formula	symmetry	system	method	volume [Å3/atom]
Sc-Ni-Ga-Al compound Sc3NiGa2Al3	P-62m	-	N12	17
TaLa2NaS4O2	P1	-	PBEsol	21
barium europium iridium germanide (BaEuIr2Ge6)	Amm2	-	optPBE-vdW	21
Ga2At3	I41/amd	-	r2SCAN	38
Na3Li3TePo2	Imm2	-	PBEsol	29
Bi2Au2O2SSe	P4mm	-	vdW-DF2	21
Mg2SeTe	R-3m	-	PET-OMAD-S (machine-learned potential)	23
Zr-Nb-V compound ZrNbV4	F-43m	-1% strain applied along the [111] axis	PET-OMAD-S (machine-learned potential)	15